Computed values

1. Bi2O2S [#139], (101) face, 10.9 Å film: HSE06+D3(BJ) theoretical lowest direct band-gap energy E_dir 2.450 eV
2. ZnScInO4 [#160], (11-20) face, 8.5 Å film: GGA-PBE theoretical lowest direct band-gap energy E_dir 1.982 eV
3. Mg3ICl5 [#157]: rev-vdW-DF2 theoretical lowest direct band-gap energy E_dir 4.612 eV
4. hexagonal diamond Si, (0001) face, 6.4 Å film, hydrogen-capped: GGA-PBE theoretical lowest direct band-gap energy E_dir 1.689 eV; vs experiment: bulk Si (Fd-3m): smallest direct gap 3.37 eV (0 K, at Gamma point)